tetragonal OP2Sr3 (space group P4/mbm, No. 127)
functional: r2SCAN+rVV10
elastic shear modulus: 40 GPa
Young's modulus E: 99 GPa

orthorhombic SeSiZr(101) surface (space group Pnma, No. 62)
functional: r2SCAN meta-GGA
remark: on (101), next to Si and Zr
dissociation barrier of adsorbed H2 (r2SCAN): 0.07 eV
final-state energy for H2 dissociation onto adjacent sites (r2SCAN): -0.21 eV
r2SCAN saddle-point energy for H2 dissociation: -0.11 eV

monoclinic BNaO8Si3 (space group P2_1, No. 4)
functional: r2SCAN+rVV10
E_f: -2.9 eV per atom

tetragonal Co2RhPt intermetallic (space group P4/mmm, No. 123), (111) face
functional: r2SCAN meta-GGA
adsorption energy E_ads of O at the r2SCAN level: 0.01 eV

orthorhombic tungsten aluminum boride W5Al2B4 (space group Immm, No. 71)
functional: r2SCAN meta-GGA
bulk modulus: 284 GPa

monoclinic CdCuLiS2Se2Si (space group Pc, No. 7), V_S
functional: the study of a defect in HSE06 (with r2SCAN+rVV10's lattice and size correction)
HSE06 donor charge transition level below the conduction band minimum: 1.81 eV
defect acceptor charge transition level (CTL) relative to EV from the HSE06 hybrid functional: 1.97 eV
HSE06 energy separation between the deepest anion vacancy level and the nearer band edge: 0.59 eV

NaSiNS (space group Pca21)
functional: r2SCAN meta-GGA
volume: 15 Å³ per atom

monoclinic sodium gallium vanadium nitride Na4GaVN4 (space group C2, No. 5)
functional: r2SCAN meta-GGA
volumetric mass density: 3.31 g/cc
cohesive energy per atom: 3.64 eV per atom

monoclinic zirconium selenide Zr2Se3 (space group C2/m, No. 12)
functional: r2SCAN meta-GGA
elastic shear modulus: 42 GPa
Young's modulus E: 106 GPa

tetragonal vanadium oxide V2O5 (space group P4_2/m, No. 84)
functional: r2SCAN+U+rVV10
bulk modulus: 83 GPa
experiment: V2O5 (Pmmn): bulk modulus = 50 GPa

cubic Hf2MnOs intermetallic (space group Fm-3m, No. 225)
functional: r2SCAN meta-GGA
elastic shear modulus: 78 GPa
Young's modulus E: 203 GPa

orthorhombic F3O6SbTa2 (space group I222, No. 23)
functional: GGA-PBEsol
volumetric mass density: 5.79 g/cc
formation energy ΔEcp relative to the most competing phases: 32 meV per atom

tetragonal Al2O6Te (space group P4_2/mnm, No. 136)
functional: r2SCAN meta-GGA
high-frequency dielectric constant ε∞ (r2SCAN): 3.54

rhombohedral sodium scandium indium sulfide Na2ScInS4 (space group R-3m, No. 166)
functional: G0W0 with spin-orbit coupling
computed VBM–CBM gap: 3.5 eV

CdSb2O6 (space group Pnma)
functional: r2SCAN+rVV10
bulk modulus: 164 GPa

rhombohedral cesium zirconium bismuth nitride CsZr12Bi8N8 (space group R-3m, No. 166)
functional: r2SCAN meta-GGA
volume: 22 Å³ per atom

triclinic potassium bismuth sulfide K2BiS2 (space group P-1, No. 2), V_Bi[0]
functional: r2SCAN+rVV10
net magnetic moment of the vacancy supercell relative to the pristine supercell: 1 μB

Ca3Mo2O9 (space group Pnma)
functional: derived from HSE06, and from the study of self-trapping (r2SCAN, with the carrier's self-interaction removed), with any spin-orbit correction
computed Eg (incl. any SOC shift) − STH level depth: 2.78 eV

cubic LiRhCdSn intermetallic (space group F-43m, No. 216)
functional: r2SCAN meta-GGA
elastic shear modulus: 37 GPa
Young's modulus E: 100 GPa

LiNi8Ga3O16 (space group C2)
functional: r2SCAN meta-GGA
net magnetic moment μ: 0.1 μ_B/atom

Be7Al2P2S4Cl6 (space group C222)
functional: HSE06 hybrid DFT
computed smallest direct gap: 4.01 eV

Hf16Ta4TlC16Sb8 (space group P-3m1), (0001) surface
functional: r2SCAN+rVV10
E_surf: 0.2 J/m^2

orthorhombic AgO5SbSi (space group Pnna, No. 52)
functional: r2SCAN meta-GGA
elastic shear modulus: 52 GPa
Young's modulus E: 132 GPa

rhombohedral titanium vanadium boride Ti8VB18 (space group R-3m, No. 166)
functional: r2SCAN meta-GGA
volume: 8 Å³ per atom